Simulation summary

Compound, Symmetry, Functional, Volume [Å³ per atom]
InSr₅, Pnma, r²SCAN, 49.6